First-principles data

| Compound | Case | Method | Remark | d_min(O–La) [Å] | Length of the longest oxygen–lanthanum bond [Å] |
|---|---|---|---|---|---|
| pristine (0001) facet of hexagonal-phase La2O3 | surface O atom (bonded to 4 La; 1.1 Å below the adsorbate-free surface's top heavy atom) beside reacted EtSH (split into C2H5S (on La) and H (on O)), coverage 0.83 per nm² | r²SCAN+rVV10 | other products may be lower | 2.36 | 2.41 |